Simulation summary

[HSE06] Cd2Zn3SSe4(100) surface in C2, thickness t = 9.1 Å: E_surf = 0.7 J m⁻²
[HISS] Mg5Ag6Al in C2/m, neutral Mg vacancy defect (site 1 of 3), 24-atom supercell: DOS near E_F (about ±0.4 eV) = 0.227 states/eV per atom
[HSE06] CsLiCdO2 in C2/m: calculated band gap E_g = 2.9 eV
[r2SCAN] Ni3AgAl4 in P4/mmm, (110) surface, 4.1 Å film (remark: doubtful): DOS near E_F (about ±0.2 eV) = 0.439 states/eV per atom
[PET-OMAD-S (machine-learned potential)] HfZr2AlN in Cmcm: S-wave velocity of the polycrystalline material = 3.115 km s⁻¹, θ_D from elastic constants = 401.6 K
[r2SCAN] Ga2AlP3 in Cc: calculated band gap E_g = 1.9 eV
[r2SCAN] Li3SrTa4O12 in Im-3, Au on the Li site, site fraction 1/6: substitution energy E_sub = 5.4 eV
[GAM] SrAg6Zn6 in C2/m, neutral Ag vacancy defect (site 1 of 3), 26-atom supercell: DOS near E_F (about ±0.4 eV) = 0.358 states/eV per atom
[r2SCAN] Ir3Rh(100) surface in I4/mmm, thickness t = 7.6 Å: mean nearest-neighbour (NN) spacing = 2.628 angstrom, slab thickness d between the centres of the outermost atoms = 5.726 angstrom, minimum interatomic distance = 2.598 angstrom
[MACE-MPA-0 (machine-learned potential)] fluorite-type PtSn2: formation energy from the elements = -0.5 eV per atom
[HSE06] TiTaWAl in P4mm, (110) surface, 6.9 Å film (remark: doubtful: it includes the strain energy of another functional's geometry): E_surf = 2.6 J m⁻²
[HSE06] Pb8S5Se3 in Pmm2, neutral Se vacancy defect (site 1 of 3), 32-atom supercell: calculated energy of the lowest unoccupied state relative to the highest occupied state = 0.032 eV
[r2SCAN] Ag4ZnIn2(100) surface in C2/m, thickness t = 11.6 Å: calculated band gap E_g = 0.0 eV
[HSE06] HfCoAl2 in P4/mmm: DOS near E_F (about ±0.4 eV) = 0.387 states/eV per atom, spin polarisation near the Fermi level = -23.50 %, max. atomic spin moment m_s = 1.314 μ_B
[r²SCAN+D3(BJ)] L12 ZrPt3(111) surface, thickness t = 6.9 Å: E_surf = 2.4 J m⁻²
[r2SCAN] Ru2Ni3CuAl6 in P4mm, neutral Ru vacancy defect (site 1 of 2), 48-atom supercell: mean outward displacement of first-shell atoms from the defect site = -0.011 angstrom, largest displacement of a host atom = 0.042 angstrom
[SevenNet-0 (machine-learned potential)] Fe5Co4Ni in P4/m (remark: doubtful: it relaxed to a cell whose proportions differ from the given one's by over 8%): elastic modulus C11 = 153.1 GPa, elastic modulus C12 = 56.67 GPa, elastic modulus C13 = 82.86 GPa, elastic modulus C33 = 120.0 GPa, elastic modulus C44 = 65.51 GPa
[PBEsol] BaMg2O3(100) surface in Immm, thickness t = 8.9 Å: electron affinity = 1.9 eV
[PBEsol] CsVS2 in C2/c: magnetic moment = 0.1 μB per atom
[HSE06] Hg2ZnO3(100) surface in Cmc2_1, thickness t = 10.5 Å: calculated band gap E_g = 1.5 eV
[PBEsol] BaCaPt2Ga2 in C2/m: DOS near E_F (about ±0.4 eV) = 0.575 states/eV per atom
[optB86b-vdW] AgAlO2 in P6_3/mmc, Au on the Ag site, site fraction 1/8 (remark: doubtful: it includes the strain energy of another functional's geometry): substitution energy E_sub = 0.2 eV
[HSE06] BaAg3Sn in I4mm, Zn on the Ag site (5-fold site), site fraction 1/15 (remark: doubtful: it includes the strain energy of another functional's geometry): substitution energy E_sub = -0.2 eV
[r²SCAN+rVV10+SOC] TiCr2 in Fd-3m, Lu on the Ti site, site fraction 1/8: DOS near E_F (about ±0.4 eV) = 0.680 states/eV per atom